## Cd2SeTe (space group R3m), -1.5% biaxial strain in the (0001) plane
Stillinger-Weber (force field) results
energy relative to the unstrained structure: 4.211 meV/atom
mean biaxial stress (tension positive): -1.448 GPa

## hexagonal HfWN2 (space group No. 174), +2.4% biaxial strain in the (0001) plane
SevenNet-l3i5 (machine-learned potential) results
energy relative to the unstrained structure: 11.73 meV/atom
mean biaxial stress (tension positive): 6.152 GPa

## Na3HF2 (space group C2/m), -1.6% uniaxial strain along [100]
DFT-PBE results
energy relative to the unstrained structure: 0.877 meV/atom
applied uniaxial stress (σ > 0 for tension): -1.042 GPa

## monoclinic ordered GeS0.5Te0.5 (space group No. 6), -1.6% biaxial strain in the (001) plane
PET-OMat-S (machine-learned potential) results
energy relative to the unstrained structure: 3.194 meV/atom
mean biaxial stress (tension positive): -1.256 GPa

## WS2 (tungsten disulfide), nanosheet, +4.5% uniaxial strain along a shortest lattice vector
DFT-PBE results
energy relative to the unstrained structure: 22.08 meV/atom
uniaxial stress (tension positive): 5.151 N/m

## orthorhombic AuTe2I (space group No. 51), -0.8% uniaxial strain along [010]
PET-OMat-S (machine-learned potential) results
energy relative to the unstrained structure: 0.484 meV/atom
applied uniaxial stress (σ > 0 for tension): -0.592 GPa

## WMo5N6 (space group P-3m1), +2.25% shear strain between [0001] and [11-20]
PET-OMAD-S (machine-learned potential) results
energy relative to the unstrained structure: 4.545 meV/atom
σ_shear: 6.553 GPa

## In3GaAlSb5 (space group Cm), +1.5% biaxial strain in the (100) plane
DFT-PBE results
energy relative to the unstrained structure: 3.517 meV/atom
mean biaxial stress (tension positive): 1.121 GPa

## BN (space group Fmm2), +2.4% biaxial strain in the (010) plane
DFT (LDA) results
energy relative to the unstrained structure: 34.02 meV/atom
mean biaxial stress (tension positive): 25.14 GPa

## tetragonal LaSi2NbO8 (space group No. 119), +0.8% biaxial strain in the (100) plane
DFT-PBEsol results
energy relative to the unstrained structure: 1.910 meV/atom
mean biaxial stress (tension positive): 3.551 GPa

## tetragonal BaPd2PAs (space group No. 99), +4.5% shear strain between [001] and [100]
PET-OMat-S (machine-learned potential) results
energy relative to the unstrained structure: 3.183 meV/atom
σ_shear: 1.051 GPa

## orthorhombic Sr2LaNbO6 (space group No. 25), +1.5% biaxial strain in the (001) plane
PET-OMat-S (machine-learned potential) results
energy relative to the unstrained structure: 2.498 meV/atom
mean biaxial stress (tension positive): 1.372 GPa

## triclinic ordered Hf0.25Zr0.75O2 (space group No. 1), -3% biaxial strain in the (001) plane
DFT-PBE results
energy relative to the unstrained structure: 26.37 meV/atom
mean biaxial stress (tension positive): -11.74 GPa

## θ-tantalum nitride, +2.4% biaxial strain in the (0001) plane
MACE-MPA-0 (machine-learned potential) results
energy relative to the unstrained structure: 32.52 meV/atom
mean biaxial stress (tension positive): 19.75 GPa

## L21 MnPd2Ge, +3% biaxial strain in the (001) plane, other dimensions held
CHGNet 0.3.0 (machine-learned potential) results
energy relative to the unstrained structure: 22.47 meV/atom
mean biaxial stress (tension positive): 7.446 GPa

## TiO2-II (space group Pbcn), +0.5% biaxial strain in the (010) plane
PET-MAD-S 1.6+D3(BJ) (machine-learned potential) results
energy relative to the unstrained structure: 0.592 meV/atom
mean biaxial stress (tension positive): 1.855 GPa

## MoS2 (molybdenum disulfide), nanosheet, -1.2% biaxial strain in its plane
MACE-MPA-0 (machine-learned potential) results
energy relative to the unstrained structure: 5.458 meV/atom
average in-plane stress (tensile positive): -2.512 N/m

## ordered Bi2Se0.5Te2.5, nanosheet, +3.6% uniaxial strain in its plane, at right angles to a shortest lattice vector
PET-OMAD-S+D3(BJ) (machine-learned potential) results
energy relative to the unstrained structure: 5.387 meV/atom
uniaxial stress (tension positive): 1.519 N/m

## tetragonal PtNi3AuZn3 (space group No. 115), -0.8% biaxial strain in the (100) plane
DFT-PBE results
energy relative to the unstrained structure: 0.925 meV/atom
mean biaxial stress (tension positive): -1.402 GPa

## Cd2PI (space group P3m1), +2% uniaxial strain along [11-20]
MACE-MPA-0 (machine-learned potential) results
energy relative to the unstrained structure: 1.174 meV/atom
applied uniaxial stress (σ > 0 for tension): 0.611 GPa

## monoclinic ordered Sc0.5In0.5N (space group No. 12), -0.5% biaxial strain in the (001) plane
DFT (LDA) results
energy relative to the unstrained structure: 0.723 meV/atom
mean biaxial stress (tension positive): -2.004 GPa

## hexagonal lanthanum oxide (space group No. 164), -2% biaxial strain in the (0001) plane
PET-MAD-S 1.6+D3(BJ) (machine-learned potential) results
energy relative to the unstrained structure: 9.870 meV/atom
mean biaxial stress (tension positive): -5.157 GPa

## Zn8S5Se3 (space group P3m1), +3% biaxial strain in the (0001) plane, other dimensions held
DFT-PBEsol results
energy relative to the unstrained structure: 17.68 meV/atom
mean biaxial stress (tension positive): 4.575 GPa

## MoSSe (space group P-6m2), +1% biaxial strain in the (0001) plane
DFT (LDA) results
energy relative to the unstrained structure: 2.797 meV/atom
mean biaxial stress (tension positive): 2.565 GPa

## trigonal MgZn2O3 (space group No. 156), -4.5% biaxial strain in the (10-10) plane, other dimensions held
MACE-MPA-0+D3(BJ) (machine-learned potential) results
energy relative to the unstrained structure: 48.52 meV/atom
mean biaxial stress (tension positive): -15.51 GPa

## PtSe2, sheet, +1.5% biaxial strain in its plane
GFN1-xTB (tight binding) results
energy relative to the unstrained structure: 4.006 meV/atom
average in-plane stress (tensile positive): 1.031 N/m

## orthorhombic FeCoPdNi (space group No. 47), +1.2% shear strain between [001] and [100]
PET-OMat-S (machine-learned potential) results
energy relative to the unstrained structure: 0.623 meV/atom
σ_shear: 1.352 GPa

## orthorhombic Ag2PbGeTe4 (space group No. 40), -2.4% biaxial strain in the (001) plane, other dimensions held
AM05 results
energy relative to the unstrained structure: 7.070 meV/atom
mean biaxial stress (tension positive): -1.585 GPa

## orthorhombic ordered Zn0.5Hg0.5S0.75Se0.25 (space group No. 25), +1.6% uniaxial strain along [100], other dimensions held
SevenNet-l3i5+D3(BJ) (machine-learned potential) results
energy relative to the unstrained structure: 1.644 meV/atom
applied uniaxial stress (σ > 0 for tension): 1.388 GPa

## bcc iron (space group No. 229), +1.5% uniaxial strain along [110]
DFT-PBEsol results
remark: doubtful
energy relative to the unstrained structure: 1.704 meV/atom

## orthorhombic Hf2Au3Ga3 (space group No. 38), -0.8% uniaxial strain along [001]
MACE-MPA-0 (machine-learned potential) results
energy relative to the unstrained structure: 0.138 meV/atom
applied uniaxial stress (σ > 0 for tension): -0.333 GPa

## orthorhombic TaNbO5 (space group No. 31), +3% biaxial strain in the (001) plane, other dimensions held
DFT-PBEsol results
energy relative to the unstrained structure: 26.80 meV/atom
mean biaxial stress (tension positive): 9.627 GPa